Calculated properties

According to r2SCAN meta-GGA, Hf4Zr4CN (C2/m) has a polycrystalline longitudinal sound velocity of 4.500 km/s, a transverse sound velocity v_t of the polycrystalline aggregate of 2.324 km/s and a θ_D from the mean sound velocity of 291.0 K.